DFT results

- cubic Sc2O3, Zr–Zr complex (Zr_Sc–Zr_Sc), minimum-energy configuration at every charge state: HSE06 (remark: the supercell may bias an open shell's anisotropy; not checked against measurements) minimum dE_f/dε over defect orientations for biaxial tensile strain in the (001) plane, q = -1, EF at the VBM -112 meV/%, biaxial strain coefficient of the defect formation energy ((001) plane, tensile positive), highest value over all orientations, charge state -1, Fermi energy at the valence-band edge -104 meV/%, strain derivative of the defect formation energy for uniaxial stress along [110] (tensile strain positive), charge state -1, EF at the VBM, minimum over defect orientations -67 meV/%, formation energy change per unit tensile strain under [110] uniaxial stress, highest value over orientations, q = -1, EF at the valence band maximum -19 meV/%
- α-quartz SiO2, Mg–Al complex (Mg_Si–Al_Si), minimum-energy configuration at every charge state: HSE06 (remark: the pair may not be bound; the supercell may bias an open shell's anisotropy; not checked against measurements) slope of defect formation energy vs. (001) biaxial tensile strain, charge state -2, Fermi level at VBM -119 meV/%, strain derivative of the defect formation energy for uniaxial stress along [100] (tensile strain positive), charge state -2, EF at the VBM, minimum over defect orientations -80 meV/%, formation energy change per unit tensile strain under [100] uniaxial stress, highest value over orientations, q = -2, EF at the valence band maximum -31 meV/%
- ordered Hf0.5Zr0.5O2 (Pc), W–Sc complex (W_Hf–Sc_Hf), chemically ordered alloy, most stable configuration at every charge state: HSE06 (remark: the supercell may bias an open shell's anisotropy; not checked against measurements) slope of defect formation energy vs. (001) biaxial tensile strain, charge state -1, Fermi level at VBM 47 meV/%, strain derivative of the defect formation energy under uniaxial tension along [100], charge state -1, Fermi level at the VBM 44 meV/%
- c-In2O3, Zn–Mo complex (Zn_In–Mo_In), minimum-energy configuration at every charge state: r2SCAN (remark: the supercell may bias an open shell's anisotropy; not checked against measurements) minimum dE_f/dε over defect orientations for biaxial tensile strain in the (001) plane, q = +1, EF at the VBM 53 meV/%, biaxial strain coefficient of the defect formation energy ((001) plane, tensile positive), highest value over all orientations, charge state +1, Fermi energy at the valence-band edge 82 meV/%, strain derivative of the defect formation energy for uniaxial stress along [110] (tensile strain positive), charge state +1, EF at the VBM, minimum over defect orientations 7 meV/%, formation energy change per unit tensile strain under [110] uniaxial stress, highest value over orientations, q = +1, EF at the valence band maximum 40 meV/%
- sapphire (Al2O3), H–Ca complex (H_i–Ca_Al), minimum-energy configuration at every charge state: DD-r²SCAN (remark: the supercell may bias an open shell's anisotropy; not checked against measurements) slope of defect formation energy vs. (001) biaxial tensile strain, charge state +1, Fermi level at VBM -342 meV/%, strain derivative of the defect formation energy for uniaxial stress along [100] (tensile strain positive), charge state +1, EF at the VBM, minimum over defect orientations -159 meV/%, formation energy change per unit tensile strain under [100] uniaxial stress, highest value over orientations, q = +1, EF at the valence band maximum -71 meV/%
- baddeleyite (ZrO2), N–La complex (N_O–La_Zr), minimum-energy configuration at every charge state: HSE06 (remark: the supercell may bias an open shell's anisotropy; not checked against measurements) slope of defect formation energy vs. (001) biaxial tensile strain, charge state +3, Fermi level at VBM -217 meV/%, strain derivative of the defect formation energy under uniaxial tension along [100], charge state +3, Fermi level at the VBM -116 meV/%
- beta-Ga2O3, Ge–C complex (Ge_Ga–C_O), minimum-energy configuration at every charge state: HSE06 (remark: the supercell may bias an open shell's anisotropy; not checked against measurements) slope of the defect formation energy versus biaxial strain in the (001) plane (tensile positive) for charge state 0 -116 meV/%, dE_f/dε (uniaxial stress ∥ [100], tensile ε > 0, q = 0) -20 meV/%
- C-type Y2O3, Fe substitutional on Y (Fe_Y), minimum-energy configuration at every charge state: r2SCAN (remark: the supercell may bias an open shell's anisotropy; not checked against measurements) minimum dE_f/dε over defect orientations for biaxial tensile strain in the (001) plane, q = -1, EF at the VBM 40 meV/%, biaxial strain coefficient of the defect formation energy ((001) plane, tensile positive), highest value over all orientations, charge state -1, Fermi energy at the valence-band edge 61 meV/%, strain derivative of the defect formation energy for uniaxial stress along [110] (tensile strain positive), charge state -1, EF at the VBM, minimum over defect orientations 3 meV/%, formation energy change per unit tensile strain under [110] uniaxial stress, highest value over orientations, q = -1, EF at the valence band maximum 34 meV/%
- periclase (MgO), H–Ti complex (H_i–Ti_Mg), minimum-energy configuration at every charge state: HSE06 (remark: the supercell may bias an open shell's anisotropy; not checked against measurements) biaxial strain coefficient of the defect formation energy ((001) plane, tensile positive), lowest value over all orientations, charge state 0 -120 meV/%, max. slope of formation energy vs. (001) biaxial tensile strain across orientational variants of the defect, charge 0 -101 meV/%, minimum ∂E_form/∂ε over orientations, uniaxial tension along [110] with lateral relaxation, charge state 0 -69 meV/%, strain sensitivity of the defect formation energy under [110] uniaxial tensile stress, signed maximum over orientations (q = 0) -45 meV/%
- monoclinic HfO2 (P21/c), Ti–Si complex (Ti_Hf–Si_Hf), minimum-energy configuration at every charge state: HSE06 (remark: the supercell may bias an open shell's anisotropy; not checked against measurements) slope of defect formation energy vs. (001) biaxial tensile strain, charge state -1, Fermi level at VBM 139 meV/%, strain derivative of the defect formation energy under uniaxial tension along [100], charge state -1, Fermi level at the VBM 11 meV/%